With r2SCAN, we obtain for P on Ge's site next to Sn on Ge's site in diamond-cubic Ge [Fd-3m] (at the measured lattice, charge +1, atom: P with 3 Ge at 2.41 Å and 1 Sn at 2.56 Å, part of the defect) a ground-state q_Bader(P) of -0.66 e.